At the r²SCAN level, AlCMo$_2$ (No. 160) shows a C$_{abs}$/V of a small sphere in water (400–700 nm) of 14 μm²/μm³ and a C$_{abs}$/V of a small sphere in water (700–1350 nm) of 4.4 μm²/μm³. According to r²SCAN, WMnCo (Imma) has a C$_{abs}$/V of a small sphere in water (400–700 nm) of 9.0 μm²/μm³ and a C$_{abs}$/V of a small sphere in water (700–1350 nm) of 3.0 μm²/μm³. At the r²SCAN level, Au$_4$Ga$_4$Mg$_3$ (No. 71) shows a C$_{abs}$/V of a small sphere in water (400–700 nm) of 13 μm²/μm³ and a C$_{abs}$/V of a small sphere in water (700–1350 nm) of 3.4 μm²/μm³. According to r²SCAN, Ge$_2$LaNi$_5$ (No. 71) has a C$_{abs}$/V of a small sphere in water (400–700 nm) of 20 μm²/μm³ and a C$_{abs}$/V of a small sphere in water (700–1350 nm) of 4.5 μm²/μm³. At the r²SCAN level, CuMg$_3$Pt$_2$ (No. 65) shows a C$_{abs}$/V of a small sphere in water (400–700 nm) of 21 μm²/μm³ and a C$_{abs}$/V of a small sphere in water (700–1350 nm) of 2.7 μm²/μm³. At the r²SCAN level, Mg14SiBi (Amm2) shows a C$_{abs}$/V of a small sphere in water (400–700 nm) of 6.7 μm²/μm³ and a C$_{abs}$/V of a small sphere in water (700–1350 nm) of 1.5 μm²/μm³. According to r²SCAN, ordered LaNi$_2$Sb$_{1.5}$As$_{0.5}$ (No. 115) has a C$_{abs}$/V of a small sphere in water (400–700 nm) of 17 μm²/μm³ and a C$_{abs}$/V of a small sphere in water (700–1350 nm) of 7.3 μm²/μm³. According to r²SCAN, GaIrTa (No. 187) has a C$_{abs}$/V of a small sphere in water (400–700 nm) of 8.2 μm²/μm³ and a C$_{abs}$/V of a small sphere in water (700–1350 nm) of 7.2 μm²/μm³. According to r²SCAN, AgAu$_5$Zn$_4$ (No. 123) has a C$_{abs}$/V of a small sphere in water (400–700 nm) of 19 μm²/μm³ and a C$_{abs}$/V of a small sphere in water (700–1350 nm) of 1.1 μm²/μm³. According to r²SCAN, Zr6IrSe2 (P-62m) has a C$_{abs}$/V of a small sphere in water (400–700 nm) of 14 μm²/μm³ and a C$_{abs}$/V of a small sphere in water (700–1350 nm) of 3.7 μm²/μm³. At the r2SCAN+rVV10 level, AsBa$_2$Rh (No. 38) shows a C$_{abs}$/V of a small sphere in water (400–700 nm) of 18 μm²/μm³ and a C$_{abs}$/V of a small sphere in water (700–1350 nm) of 2.9 μm²/μm³. According to r²SCAN, Cu$_2$La$_3$Pt$_2$Si$_4$ (No. 71) has a C$_{abs}$/V of a small sphere in water (400–700 nm) of 19 μm²/μm³ and a C$_{abs}$/V of a small sphere in water (700–1350 nm) of 8.1 μm²/μm³. At the r²SCAN level, Au$_3$YZn$_2$ (No. 194) shows a C$_{abs}$/V of a small sphere in water (400–700 nm) of 22 μm²/μm³ and a C$_{abs}$/V of a small sphere in water (700–1350 nm) of 3.6 μm²/μm³. At the r²SCAN level, AgAlCaY (No. 216) shows a C$_{abs}$/V of a small sphere in water (400–700 nm) of 21 μm²/μm³ and a C$_{abs}$/V of a small sphere in water (700–1350 nm) of 10 μm²/μm³. According to r²SCAN, Zr3NbAl2C2 (P3m1) has a C$_{abs}$/V of a small sphere in water (400–700 nm) of 14 μm²/μm³ and a C$_{abs}$/V of a small sphere in water (700–1350 nm) of 6.0 μm²/μm³. At the r²SCAN level, InPtSb (No. 129) shows a C$_{abs}$/V of a small sphere in water (400–700 nm) of 15 μm²/μm³ and a C$_{abs}$/V of a small sphere in water (700–1350 nm) of 6.1 μm²/μm³. At the r²SCAN level, Yb2Zn17 (R-3m) shows a C$_{abs}$/V of a small sphere in water (400–700 nm) of 9.9 μm²/μm³ and a C$_{abs}$/V of a small sphere in water (700–1350 nm) of 3.9 μm²/μm³. According to r²SCAN, InRh$_2$Y$_2$ (No. 15) has a C$_{abs}$/V of a small sphere in water (400–700 nm) of 16 μm²/μm³ and a C$_{abs}$/V of a small sphere in water (700–1350 nm) of 5.7 μm²/μm³. At the r²SCAN level, Cu$_4$Sc$_2$Si$_4$Y (No. 71) shows a C$_{abs}$/V of a small sphere in water (400–700 nm) of 12 μm²/μm³ and a C$_{abs}$/V of a small sphere in water (700–1350 nm) of 5.0 μm²/μm³. According to r²SCAN, Cu$_6$MgSi$_2$ (No. 123) has a C$_{abs}$/V of a small sphere in water (400–700 nm) of 19 μm²/μm³ and a C$_{abs}$/V of a small sphere in water (700–1350 nm) of 4.5 μm²/μm³. According to r²SCAN, Au$_3$Ga$_2$Pt (No. 36) has a C$_{abs}$/V of a small sphere in water (400–700 nm) of 16 μm²/μm³ and a C$_{abs}$/V of a small sphere in water (700–1350 nm) of 4.1 μm²/μm³. At the r²SCAN level, AuCaMg (No. 129) shows a C$_{abs}$/V of a small sphere in water (400–700 nm) of 30 μm²/μm³ and a C$_{abs}$/V of a small sphere in water (700–1350 nm) of 5.2 μm²/μm³. At the r²SCAN level, Y4IrAg (F-43m) shows a C$_{abs}$/V of a small sphere in water (400–700 nm) of 16 μm²/μm³ and a C$_{abs}$/V of a small sphere in water (700–1350 nm) of 5.4 μm²/μm³. At the r²SCAN level, Hf4Pd15In (P4/mmm) shows a C$_{abs}$/V of a small sphere in water (400–700 nm) of 7.5 μm²/μm³ and a C$_{abs}$/V of a small sphere in water (700–1350 nm) of 2.1 μm²/μm³.